DFT results

PbBeF$_{6}$ (P2$_{1}$/m, #11) was studied in r2SCAN meta-GGA, where its magnetic moment per atom equals 0.00 μB/atom.

CaMoO$_{3}$ (Pbcm, #57) was studied in r²SCAN+rVV10, where its magnetic moment per atom equals 0.00 μB/atom.

KSr2Ti2OsO9 (P-3m1) was studied in r²SCAN+U, where its magnetic moment per atom equals 0.00 μB/atom.

Within r2SCAN meta-GGA, Ti$_{11}$CrGa$_{6}$ (P$\bar{6}$2m, #189) is found to have a magnetic moment per atom of 0.17 μB/atom.